- bixbyite In2O3, Ge-Si pair (Ge_In–Si_In), charge +2, on the In site with 6 O at 2.13 to 2.23 Å: r2SCAN avg. Bader charge (2 In sites, 4.2 Å from defect center) 1.92 e, O Bader charge (one atom, 4.2 Å from the defect center) -1.27 e, In Bader charge (one atom, 4.5 Å from the defect center) 1.94 e, In Bader charge (one atom, 5.2 Å from the defect center) 1.95 e